Simulation summary

We ran transition-state theory on ωB97M-V//r2SCAN+rVV10 on the reaction O-SiMe2(NMe2)* + N2O → O-SiMe(NMe2)(OMe)* + N2 (oxidant's insertion; following O-H* + SiMe2(NMe2)2 → O-SiMe2(NMe2)* + HNMe2; the grafted Si is bonded to one O of the surface) on α-cristobalite SiO2(101) with single silanols (one OH per surface Si) at 4.9 per nm² (A = 1.63 nm² per surface cell) (remark: not checked against measurements) and found that its log10(rate/s⁻¹) per free site from the gas at 1 Torr, 100 °C is -30.9, its log10(rate/s⁻¹) per free site from the gas at 1 Torr, 200 °C is -23.8, its log10(rate/s⁻¹) per free site from the gas at 1 Torr, 300 °C is -19.1, its log10(rate/s⁻¹) per free site from the gas at 1 Torr, 400 °C is -15.8, its log10 of the rate constant in s⁻¹ from the adsorbed state at 100 °C is -24.6 and its log10 of the rate constant in s⁻¹ from the adsorbed state at 200 °C is -16.8.
We ran transition-state theory on HSE06-D3(BJ)//r2SCAN+rVV10 on the reaction PH3(g) → PH2* + H* (dissociative adsorption) at the two atoms of one dimer (bare Si and bare Si) on otherwise H-covered Si(001)-2×1 (2.36 nm² cell) (remark: r2SCAN+rVV10 missed its lab check on barriers) and found that its log10(rate/s⁻¹) per free site from the gas at 1 Torr, 1000 °C is 4.6, its log10 of the rate constant in s⁻¹ from the adsorbed state at 400 °C is 8.2, its log10 of the rate constant in s⁻¹ from the adsorbed state at 600 °C is 9.2, its log10 of the rate constant in s⁻¹ from the adsorbed state at 800 °C is 9.9 and its log10 of the rate constant in s⁻¹ from the adsorbed state at 1000 °C is 10.3.